1. hcp Ru (101̄1)[12̄10] symmetric tilt grain boundary containing Cr, Ru substitutional site, 2.3 Å off the boundary plane, 1 solute/0.66 nm²: DFT (r2SCAN) (remark: this method missed its lab check) segregation energy from a substitutional site in bulk Ru (negative if bound) -0.03 eV